Formula & Symmetry & Method & Atomic volume [A^3/atom] \\
\hline
NaLiB2F8 & P-4 & r2SCAN+rVV10 & 15.4 \\
Hg3As4O12 & P-31m & DFT-r2SCAN & 13.7 \\